* MnIrO$_4$ (I4$_1$md), transition: Néel: HSE06 fit to orders, Monte Carlo T_N (HSE06, fit to magnetic configurations) 175 K
* GaRuO4 (Cmmm), double counting: following, bands: r2scan, kelvin: 600: r²SCAN+DMFT at 600 K smaller of the magnetic-ion shares of the valence and conduction band edge states in DMFT, taken as 0 when no gap exists or a wide band sets it 51 %
* MnPO4·H2O (C2/c): r²SCAN+U net spin moment 0.0 μB per atom
* Ca$_2$Ga$_7$Ge (P$\bar{4}$m2): r²SCAN net spin moment 0.0 μB per atom